First-principles data

C₃GaGe₃In₂V₃, 2D form; PBEsol (remark: doubtful: the cell and its end members may not have kept one structure); mixing enthalpy ΔH_mix with respect to InVCGe and GaVCGe in the same 2D structure -10.54 meV per atom